1. pseudobrookite-type Al<sub>2</sub>TiO<sub>5</sub>: r2SCAN+rVV10 incompressibility 206 GPa
2. HfTi<sub>4</sub>N<sub>4</sub> (space group I4/m), S<sub>i</sub>: r2SCAN interstitial sulfur binding energy 0.60 eV, V(host + one S atom) − V(host) 10.4 Å³, change in total magnetic moment of the cell on adding one S atom 0.00 Bohr magnetons
3. Co<sub>2</sub>PdNb<sub>4</sub>Se<sub>12</sub> (space group C2/m): r2SCAN+rVV10 G 19 GPa, elastic modulus (E) 50 GPa
4. thortveitite-type In<sub>2</sub>Si<sub>2</sub>O<sub>7</sub>: G0W0@r2SCAN calculated minimum direct gap minus fundamental gap from G0W0, excluding exciton binding 0.07 eV
5. 2H delafossite AgCoO<sub>2</sub>, (11-20) slab, no spin: r2SCAN+U+rVV10 surface energy γ 1.99 J/m^2
6. orthorhombic NiSi (space group Pnma), Si<sub>i</sub>: r2SCAN (remark: with one Ni atom pushed out of its site, with the framework broken) interstitial silicon binding energy -2.47 eV
7. AgBiPtS<sub>2</sub> (space group Cmc2<sub>1</sub>), (010) slab: r2SCAN surface energy γ 0.41 J/m^2
8. Sr<sub>3</sub>Al<sub>2</sub>O<sub>6</sub> (space group R-3): r2SCAN r2SCAN high-frequency relative permittivity 3.02